hydroxylated anatase TiO2(001), with 4.7 terminal OH per nm², etch step HBr(g) → Br (on 1 Ti) + H (on 1 O) (HBr splitting its H-Br bond, starting over Ti and O), surface unit cell of 1.28 nm²; HSE06-D3(BJ)//r²SCAN+rVV10 (remark: not checked against measurements; other bonds change too); energy of the same dissociation (from the separated reactants to its lowest product found, which may be bonded otherwise than in the equation): -0.63 eV
amorphous InGaZnO4 (bare surface), etch step *ZnF + HF(g) → *ZnF-F + H (on 1 O) (HF splitting its H-F bond; once the site has reacted with 1 HF), at a site with one Zn that starts bonded to F at 1.96, O at 1.96, O at 1.98 and O at 2.04 Å, 1.16 nm² cell; rev-vdW-DF2//r²SCAN+rVV10 (remark: not checked against measurements; an adsorbed atom ends beneath the surface; one patch of a glass that a learned potential made; other bonds change too; the reference surface relaxed to a lower form); energy of the same dissociation (from the separated reactants to its lowest product found, which may be bonded otherwise than in the equation): -1.17 eV